Computed values

## SrCa2Zn2P4 (C2/m)
r2SCAN meta-GGA results
highest zone-centre vibration of the computed cell: 445.2 cm⁻¹
energy of mixing from Sr3Zn2P4 and Ca3Zn2P4 in the C2/m structure: 25.34 meV/atom

## intermetallic Hf₂Mo (Cmcm, #63)
DFT (PBEsol) results
volume: 19.1 Å³/atom

## Ca3Ag (P-6m2), on the lattice of Ca3Mg
r2SCAN+D3(BJ) results
density of states within about 0.2 eV of the Fermi level: 0.861 states/eV per atom
mean Fermi velocity: 4.188 10⁵ m/s

## tantalum oxide (Ta₆O) (C2/m, #12), +2.4% biaxial strain in the (001) plane, other dimensions held
DFT (PBEsol) results
lowest optical phonon at the zone centre (negative if imaginary): 93.29 cm⁻¹